DFT results

r2SCAN on r2SCAN+rVV10 geometries run on amorphous Al2O3 with 7.2 OH per nm², C atom (bonded to 2 H, C and Al; C-C 1.54 Å, C-Al 1.99 Å; one of 2 alike) of intact adsorbed AlEt3, coverage 0.90 per nm² (remark: one small patch, and a learned potential made the glass; the surface is metastable, as it has a lower form) finished: C Bader charge (ground state) = -0.60 e, Bader atomic charge q(C) in the core-hole final state, hole charge counted = -1.27 e, adsorbate's uptake of Bader electrons in response to core ionisation (overstates the charge transfer) = 0.08
r2SCAN+rVV10 run on dimerized (100) face of Si₀.₅Ge₀.₅ (2×1 reconstruction, every dimer atom singly H-terminated), aniline adsorbed, 1.22 nm² cell (remark: not checked against measurements; one random arrangement of the alloy) finished: energy of molecular adsorption, with negative values meaning bound = -0.40 eV
ωB97M-V//PBE0-D3(BJ) run on gas-phase reaction Sn(OiPr)2 → SnH(OiPr) + Me2CO (remark: not checked against measurements; the saddle lies below the separated products) finished: one-step enthalpic barrier at 298 K = 108.3 kJ mol⁻¹, Gibbs free energy of activation at 298 K and 1 bar (one step) = 110 kJ mol⁻¹, Gibbs free energy of activation at 500 K and 1 bar (one step) = 111 kJ mol⁻¹, Gibbs free energy of activation at 700 K and 1 bar (one step) = 110 kJ mol⁻¹
r2SCAN+rVV10 run on Ir(111) slab with a p(2×2) array of O adatoms in threefold fcc positions (¼ monolayer), Cl atom (bonded to Si; one of 2 alike) of intact adsorbed SiH2Cl2, coverage 0.98 per nm² (remark: at best metastable, as a reacted form is lower) finished: interatomic distance between bonded Cl and Si atoms = 2.02 Å, vertical offset Δz from the highest non-H atom of the pre-adsorption surface = 2.3 Å